We ran DFT (r2SCAN) on oxygen vacancy near the a-ZrO₂/a-SiO₂ interface (5.6 Å deep in the a-ZrO₂ layer measured from interface 1, bonded to 3 Zr) (remark: one site in one model; the glass itself may hold the carrier; the same calculation in HSE06 missed its lab check) and found that its +1/0 CTL referenced to the VBM of amorphous ZrO₂ is 3.74 eV.
When an isolated pair of neutral Rh and Cs atoms (lowest electronic state found, spin-unrestricted) is calculated with scalar-relativistic r²SCAN, the twice the total spin projection (2S_z) at 0.35 Å is 0.00, the twice the total spin projection (2S_z) at 0.4 Å is 0.00, the twice the total spin projection (2S_z) at 0.45 Å is 0.00, the twice the total spin projection (2S_z) at 0.5 Å is 0.00, the twice the total spin projection (2S_z) at 0.6 Å is 2 and the twice the total spin projection (2S_z) at 0.8 Å is 2.
We ran r²SCAN+rVV10 on a vacuum-separated Hf₀.₅Zr₀.₅O₂ (001) slab containing 2 cation planes and constructed from the non-centrosymmetric orthorhombic structure (space group Pca2_1) (polar direction c, Hf/Zr/Hf/Zr plane sequence, per 26 Å² cell the positive face gains 1 F⁻ and the negative face has as many O replaced with F) (remark: not checked against measurements; it may have no barrier to the lower form; only metastable) and found that its film-center polar displacement along the bulk polar direction divided by the bulk polar displacement is 113 %, its mid-film cation–anion polar displacement (in-plane magnitude) is 0.107 Å and its polar displacement of cations relative to anions at the film center, toward the positive surface is 0.326 Å.
We ran r²SCAN+rVV10 on the reaction Si-N + H2O → Si-OH + H-N of one molecule with one Si-N bond in hydrogenated amorphous silicon nitride (a-SiN:H, 20 at.% H, Si₄₄N₆₂H₂₆ supercell) (at one 1.74 Å bond picked for a low transition state, with the attacked Si bonded to 4 N, and the leaving N to 1 H and 2 Si at angles of 115° and 124° to the bond, with the molecule beside it, before it reacts) (remark: the glass is a bond-switching model) and found that its QTAIM charge of the attacked Si center is 3.12 e, its partial charge (Bader) on the leaving N is -1.96 e, its net atomic charge of the molecule's O from Bader analysis is -1.38 e and its partial charge (Bader) on the transferred H is 0.67 e.